Calculated properties

Compound, Symmetry, Functional, DOS(EF) [states/eV per atom]
VTaMoC₃, "P3m1, #156", GGA-PBE, 0.519